DFT results

1. insertion VCl4(g) + SiH2(g) → V(SiH2Cl)Cl3(g): ωB97X-D3(BJ) Hirshfeld charge of the vanadium atom in the product 0.27 e, Hirshfeld charge of the silicon atom in the product 0.24 e